Computed values

PBEsol predicts that Ba2CuO2F2 in I4/mmm, No. 139 has a theoretical band gap of 0.00 eV.